| formula | space group | functional | remark | result |
|---|---|---|---|---|
| BiTiSiO5 | C2/c, No. 15 | r2SCAN+U+rVV10 | the magnetic order is undecided | net magnetic moment μ 0.00 μB per atom |
| CoNiIr3In2 | P63/mmc, No. 194 | r²SCAN | - | average volume per atom 16.6 A^3/atom |
| CrAgAl2 | Pmma, No. 51 | r²SCAN | - | maximum atomic magnetic moment μ_max 3.35 μB; volume magnetization μ0M 0.00 T; magnitude of the spin polarization at the Fermi level 0.00 %; energetic preference for ferromagnetism over the lowest-lying alternative ordering -204 meV per magnetic atom |
| Th3SeS2 | P-3m1 | r2SCAN, harmonic | - | lowest Γ-point optical phonon frequency (r2SCAN, negative if imaginary) 80 cm^-1; r2SCAN maximum zone-center phonon frequency without the nonanalytic correction 297 cm^-1; lowest cell-doubling phonon frequency (r2SCAN, negative if imaginary) 39 cm^-1; largest-magnitude imaginary frequency in the r2SCAN phonon spectrum (shown as negative, 0 if none) 0 cm^-1; highest frequency in the r²SCAN phonon dispersion 297 cm^-1; mean phonon wavenumber at the r²SCAN level 165 cm^-1 |
| Cu4WO5 | P42/mnm, No. 136 | r²SCAN | - | average volume per atom 13.2 A^3/atom |
| TaFe2 | P63/mmc, No. 194 | r²SCAN | - | B0 194 GPa |
| Li6Tc3N6HF2 | P63/mcm, No. 193 | r²SCAN | - | average volume per atom 8.6 A^3/atom |
| Fe3GaO6 | Ima2, No. 46 | r2SCAN+U | - | average volume per atom 10.9 A^3/atom |
| ScFe2 | Fd-3m, No. 227 | r²SCAN | - | density 5.96 g/cm^3; formation energy with respect to competing phases -76 meV atom⁻¹; cohesive energy of the solid 4.62 eV atom⁻¹; density of states at the Fermi level 0.63 per eV per atom |
| AgHgBr3 | Pmn21, No. 31 | HSE | - | calculated band gap 1.93 eV |
| NbTcCo | Imma, No. 74 | r²SCAN | - | E_form -0.12 eV atom⁻¹ |
| KNiCoSe2 | I-4m2, No. 119 | GGA-PBEsol | - | net magnetic moment μ 0.00 μB per atom |